{"compound": "TlLi2ICl2", "space_group": "I-42m", "method": "hybrid DFT (HSE06)", "mean electron effective mass [m_e]": 0.56}